First-principles data

- La2FeZnC [P4/mmm, #123]: r2SCAN N_5d(E_F) of La in states/(eV·La atom) 0.87, N_4f(E_F) of La in states/(eV·La atom) 0.098, N_3d(E_F) of Fe in states/(eV·Fe atom) 0.64, N_3d(E_F) of Zn in states/(eV·Zn atom) 0.011, N_2p(E_F) of C in states/(eV·C atom) 0.14
- Ag5GeTe6 [C2/m, #12]: r2SCAN+rVV10 N_4d(E_F) of Ag in states/(eV·Ag atom) 0.15, N_4s(E_F) of Ge in states/(eV·Ge atom) 0.18, N_4p(E_F) of Ge in states/(eV·Ge atom) 0.14, N_5s(E_F) of Te in states/(eV·Te atom) 0.015, N_5p(E_F) of Te in states/(eV·Te atom) 0.73
- Pd5CdSe [P4/mmm, #123]: r2SCAN N_4d(E_F) of Pd in states/(eV·Pd atom) 0.29, N_4d(E_F) of Cd in states/(eV·Cd atom) 0.005, N_4p(E_F) of Se in states/(eV·Se atom) 0.48
- Hf4NiSi [P4/mcc]: r2SCAN N_5d(E_F) of Hf in states/(eV·Hf atom) 0.86, N_3d(E_F) of Ni in states/(eV·Ni atom) 0.24, N_3p(E_F) of Si in states/(eV·Si atom) 0.14
- La6Mg5Bi [Cmmm]: r2SCAN N_5d(E_F) of La in states/(eV·La atom) 1.14, N_4f(E_F) of La in states/(eV·La atom) 0.096, N_6s(E_F) of Bi in states/(eV·Bi atom) 0.015, N_6p(E_F) of Bi in states/(eV·Bi atom) 0.19
- Ba3Pd4Al7 [C2/m, #12]: r2SCAN N_5d(E_F) of Ba in states/(eV·Ba atom) 0.64, N_4d(E_F) of Pd in states/(eV·Pd atom) 0.19, N_3p(E_F) of Al in states/(eV·Al atom) 0.46
- VFeRhIr [I-4m2]: r2SCAN N_3d(E_F) of V in states/(eV·V atom) 0.92, N_3d(E_F) of Fe in states/(eV·Fe atom) 0.66, N_4d(E_F) of Rh in states/(eV·Rh atom) 0.49, N_5d(E_F) of Ir in states/(eV·Ir atom) 0.51
- ZrVGe [I4/mmm]: r2SCAN N_4d(E_F) of Zr in states/(eV·Zr atom) 0.38, N_3d(E_F) of V in states/(eV·V atom) 0.51, N_4s(E_F) of Ge in states/(eV·Ge atom) 0.002, N_4p(E_F) of Ge in states/(eV·Ge atom) 0.075